Computed values

We ran PBE on MgPdO2 [Pmna, orthorhombic] and found that its electron band mass is 0.45 m₀.
We ran PBE on Ru4GeC3 [R3m, rhombohedral] and found that its density of states within about 0.2 eV of the Fermi energy is 0.701 states/eV per atom.
When CoCu3Al3 [Imm2, orthorhombic] is calculated with PBEsol, the density of states within about 0.2 eV of the Fermi energy is 0.392 states/eV per atom.
We ran PBE on SrHfSb2Se2 [P4mm, tetragonal] and found that its E_form is -0.92 eV atom⁻¹.
We ran PET-OMat-S (machine-learned potential) on Te2MoO9 [P4/mmm, tetragonal] and found that its lowest optical-branch frequency at the BZ center (negative for an imaginary mode) is -332.3 cm⁻¹.
We ran PBE on Au4Zn [R-3m, rhombohedral] (-2.4% biaxial strain in the (0001) plane) (remark: doubtful) and found that its density of states within about 0.2 eV of the Fermi energy is 0.279 states/eV per atom and its strain energy is 12.83 meV per atom.
When Cr3Si-type Nb3Si is calculated with PBEsol, the density of states within about 0.2 eV of the Fermi energy is 1.252 states/eV per atom, the GH is 91.15 GPa, the Young's modulus (Voigt–Reuss–Hill average) is 236.7 GPa, the elastic modulus C11 is 350.1 GPa, the elastic modulus C12 is 118.6 GPa and the elastic modulus C44 is 77.63 GPa.
When MnFeNi [P3m1] is calculated with MEAM (force field), the incompressibility is 164 GPa.